Computed values

PET-OMAD-S (machine-learned potential) gives BaAg2Pb2 (I4/mmm) an E_f of -0.25 eV per atom.

MS-B86bl predicts that Ni2RuW (P4/mmm, no. 123) has an E_f of -0.03 eV per atom.

HSE06 predicts that Al4GaSb3As2 (R3m, no. 160) has an E_f of -0.35 eV per atom.

optB88-vdW gives CdAsP (C2, no. 5) (remark: doubtful: it includes the strain energy of another functional's geometry) an E_f of -0.07 eV per atom.

HSE06 predicts that SnMnNa2Br6 (R3, no. 146) has an E_f of -1.34 eV per atom.

HSE06 predicts that CuAg (R-3m, no. 166) has an E_f of 0.10 eV per atom.

PBEsol gives Zn3Au4Sc (P4/mmm, no. 123) an E_f of -0.41 eV per atom.

r2SCAN predicts that In4NiCoY2 (Amm2, no. 38) has an E_f of -0.43 eV per atom.

LDA gives Ba2CaSe3 (P-3m1) an E_f of -2.04 eV per atom.

optB86b-vdW predicts that AuRb2Cs2Br3 (Cmmm, no. 65) (remark: doubtful: it includes the strain energy of another functional's geometry) has an E_f of -1.58 eV per atom.

HSE06 gives Ta2NbSi (Ama2) an E_f of -0.37 eV per atom.

HSE06 predicts that BiFeTiNaO6 (R3, no. 146) has an E_f of -1.82 eV per atom.

rVV10 gives MnCd2I6 (P-31m, no. 162) an E_f of -0.85 eV per atom.

MACE-MPA-0 (machine-learned potential) predicts that Al3Cu6Sr2Ba (C2/m, no. 12) has an E_f of -0.23 eV per atom.

HSE06 predicts that Ga2Au2Se3Te (C2, no. 5) has an E_f of -0.39 eV per atom.

r²SCAN+D3(BJ)-ATM predicts that Al2Cu2STe3 (C2, no. 5) (remark: doubtful: it includes the strain energy of another functional's geometry) has an E_f of -0.52 eV per atom.

r2SCAN predicts that BaHSBr (P63mc, no. 186) has an E_f of -1.68 eV per atom.

r2SCAN predicts that Ti2N2Se (P-3m1, no. 164) has an E_f of -1.51 eV per atom.

revTPSS predicts that Ir4Ru2CrTi (P4/mmm, no. 123) (remark: doubtful: it includes the strain energy of another functional's geometry) has an E_f of -0.34 eV per atom.

BEEF-vdW gives Li2Na2Cl3Br (P4/mmm, no. 123) an E_f of -1.86 eV per atom.

HSE06 predicts that SnCu2Te3 (Imm2, no. 44) has an E_f of -0.25 eV per atom. Experimentally, SnCu2Te3 (phase not stated) has a formation enthalpy of -118.7 kJ/mol (298 K, EMF).

PBEsol predicts that ordered GaAs0.6Sb0.4 (R3m, no. 160) has an E_f of -0.20 eV per atom.

r2SCAN gives VNb2TaN4 (Pmm2, no. 25) an E_f of -1.30 eV per atom.

PBEsol predicts that MnTi3 (Immm, no. 71) has an E_f of -0.17 eV per atom.